| compound | symmetry | functional | remark | mixing energy relative to Ir4Cd3Si and Ir4Mg3Si in the I4/mmm structure [meV atom⁻¹] |
|---|---|---|---|---|
| CdIr8Mg5Si2 | Amm2 | r2SCAN-L | doubtful: it includes the strain energy of another functional's geometry | -6.723 |
| CdIr4Mg2Si | Fmm2 | r2SCAN-L | doubtful: it includes the strain energy of another functional's geometry | -22.54 |